Simulation summary

- MoPt2-type VPt₂(0 5 1) (Immm): r2SCAN workfunction 4.93 eV
- ordered Hf₀.₅Ti₀.₅Pd(1 1 2) (I4/mmm): r2SCAN workfunction 3.94 eV
- Hf₄GaGe(1 1 2) (I422): r2SCAN workfunction 3.63 eV
- Fe₃Pt(2 1 1) (Pm-3n): r2SCAN workfunction 4.30 eV
- Ir₃Sn₇(2 1 1) (Im-3m): r2SCAN workfunction 4.30 eV
- MnPd₁₅S₁₆(0 2 1) (C2/m): r2SCAN workfunction 5.12 eV
- ZrBeSi(10-12) (P6₃/mmc): r2SCAN workfunction 4.40 eV
- α-diplatinum silicide(2 1 3): r2SCAN workfunction 5.17 eV; vs experiment: Pt2Si (I4/mmm): work function 5.6 eV (approximate mid-value of reported values)
- Ti₅O₄(1 0 0) (I4/m): r2SCAN workfunction 2.92 eV
- cubic perovskite SrTaO₃(1 0 0) (Pm-3m): r2SCAN+rVV10 workfunction 2.57 eV
- Er₂Pt₉Ga₃(1 1 0) (C2/c): r2SCAN workfunction 4.62 eV
- Sr₄MnRh₄Cu(0 0 1) (P2/m): r2SCAN workfunction 2.52 eV
- TaFeIr₂Al₂(10-10) (P-3m1): r2SCAN workfunction 4.89 eV
- IrPd₂Sb₃(0 1 3) (Pnma): r2SCAN workfunction 4.64 eV
- Ba₄As₂Br(0001) (R-3m): r2SCAN+rVV10 workfunction 2.85 eV
- NbSi(0 1 0) (Cmcm): r2SCAN workfunction 4.56 eV
- Co₂FeSi(1 3 0) (Cmcm): r2SCAN workfunction 3.98 eV
- YPd(2 1 0) (Pnma): r2SCAN workfunction 3.33 eV
- LaMg₈(1 1 0) (I4/mmm): r2SCAN workfunction 3.41 eV
- scandium digermanide(1 5 1) (Cmcm): r2SCAN workfunction 3.64 eV
- Pt₈GaAs(2 0 1) (P4/m): r2SCAN+rVV10 workfunction 5.10 eV
- CuAu4 (R-3m), (01-15) surface: r2SCAN workfunction 5.12 eV
- Sc₂Hf₅Nb₃C₁₀(3 0 1) (P2₁/m): r2SCAN workfunction 3.94 eV
- CeTh₃C₄(1 1 0) (P4/mmm): r2SCAN+rVV10 workfunction 2.92 eV